First-principles data

With DFT-LDA, we obtain for Y2Sc2InGaN6 [C2] (remark: doubtful: it includes the strain energy of another functional's geometry) a mixing energy relative to YScInN3 and YScGaN3 in the Imm2 structure of 2.807 meV per atom.
With PET-OMat-S+D3(BJ) (machine-learned potential), we obtain for the (010) surface of ordered Ge0.25Si0.75O2 [Immm] (9.0 Å film) an E_surf of 1.6 J m⁻².